Within the study of doping limits (r2SCAN+rVV10, against HSE06's band edges), NaLi2Mg6Ga3Te12 [Pmn21] is found to have an E_C − E_F at the n-type doping limit of 1.03 eV.
Within r2SCAN, Zn2OH(OH) [Cmc21] is found to have a theoretical band gap of 2.27 eV.
high-temperature monoclinic BiPO4 was studied in r2SCAN+rVV10, where its ρ equals 6.34 g/cm3 and its cohesive energy E_c equals 5.06 eV atom⁻¹. In the lab, it shows a density of 6.323 g/cm³.
CaSn2N2 [R-3m, rhombohedral] was studied in r2SCAN+rVV10, where its E_form equals -0.46 eV atom⁻¹.
a Ca12Hf5GeO24(1 3 -1) slab [P2/m, monoclinic] was studied in r2SCAN, where its surface energy γ equals 1.10 J/m^2.
ZrTaO3F3 [Pnma, orthorhombic] was studied in r2SCAN, where its E_form equals -3.59 eV atom⁻¹.
Th2Pd2Sn [P4/mbm, tetragonal] was studied in LDA, where its net magnetic moment μ equals 0.00 μB/atom.
LaIr3B2 [P6/mmm, hexagonal] was studied in r2SCAN+rVV10, where its ρ equals 14.82 g/cm3, its cohesive energy E_c equals 7.31 eV atom⁻¹ and its Fermi-level density of states equals 0.306 per eV per atom.
Within PBEsol against the same structure relaxed again, CsCl-type PdAl (compare: structure) is found to have a PBEsol total energy minus that of the lower structure in the attempt's report of 40 meV/atom.
CdSnF6 [R-3, rhombohedral] was studied in r2SCAN+rVV10, where its bulk elastic modulus equals 30 GPa.
Within r2SCAN, Hf2O3Se [P2_1/c, monoclinic] is found to have a shear modulus G of 77 GPa and an elastic modulus of 194 GPa.
SrCaTeSe [R3m] was studied in HSE06, where its theoretical direct gap E_g^dir equals 3.26 eV and its theoretical E_g^SOC equals 2.14 eV.
Within DD-r2SCANH with spin-orbit coupling, CdSnSe2 [Cmc2_1, orthorhombic] is found to have a theoretical band gap of 2.06 eV.
K8Sr8BiV7O32 [P1, triclinic] was studied in r2SCAN, where its ρ equals 3.94 g/cm3, its E_compound − E_competing phases equals 17 meV/atom and its cohesive energy E_c equals 5.36 eV atom⁻¹.
Ca15Ge8SiO32 [P1, triclinic] was studied in r2SCANh, where its V/N equals 14.3 Å³/atom.
Hf3NbC4 [Cmmm] was studied in r2SCAN, where its V/N equals 12.1 Å³/atom.